formula & system & theory & remark & result \\
\hline
pristine Ru(0001) & reaction AlEt3 → AlEt2* + Et* (AlEt3 = triethylaluminium) at a full inhibitor layer of butanethiol (bound by BuSH → C4H9S* + ½ H2; 5.7 per nm²), 1.57 nm² of surface per supercell & r2SCAN+rVV10 & not checked against measurements; from a constrained structure, not a true saddle; the inhibitors move aside, over an unknown barrier & transition-state energy relative to the separated reactants 2.93 eV; activation energy from the adsorbed state 3.48 eV \\
bare (100) face of TiN & reaction Ru(EtCp)(NC4H4) → C11H12NRu* + H* (by C-H scission, on the surface's metal atoms; Ru(EtCp)(NC4H4) = (ethylcyclopentadienyl)(pyrrolyl)ruthenium) at a full inhibitor layer of acetylacetone (enol) (bound by Hacac → C5H7O2* + ½ H2; 3.4 per nm²), 1.78 nm² supercell, gas pressure 10 Pa & transition-state theory on rev-vdW-DF2//r2SCAN+rVV10 & not checked against measurements; from a constrained structure, not a true saddle; its electronic state is in doubt; the final products' energy is unknown; with estimated vibrations & log10 of the net rate per site in s⁻¹ at 150 °C, for this reaction in the absence of competing ones -53.9; log10 of the net rate per site in s⁻¹ at 250 °C, for this reaction in the absence of competing ones -43.8; log10 of the net rate per site in s⁻¹ at 350 °C, for this reaction in the absence of competing ones -36.9 \\